[r²SCAN+DMFT on the frontier bands at 600 K] VO2(M1), bands: r2scan, kelvin: 600: instantaneous local magnetic moment along one axis from DMFT on the frontier bands = 1.01 μB
[r²SCAN+DMFT on the frontier bands at 600 K] Ti2VO6 in P42/mnm, #136, bands: r2scan, kelvin: 600: instantaneous local magnetic moment along one axis from DMFT on the frontier bands = 1 μB
[r²SCAN+DMFT on the frontier bands at 600 K] Ba2MoO4 in I4/mmm, #139, bands: r2scan, kelvin: 600: instantaneous local magnetic moment along one axis from DMFT on the frontier bands = 1.65 μB
[r²SCAN+DMFT on the frontier bands at 600 K] AcRuO3 in Pm-3m, bands: r2scan, kelvin: 600: instantaneous local magnetic moment along one axis from DMFT on the frontier bands = 1.01 μB